Simulation summary

formula  symmetry  method  result
La2NiIn8  P4/mmm  r2SCAN meta-GGA  formation energy -0.48 eV/atom
La2MgPd4Si3  P-4m2  r2SCAN meta-GGA  reflectance (450 nm) 44 %; reflectance (550 nm) 46 %; reflectance (633 nm) 50 %; reflectance (650 nm) 50 %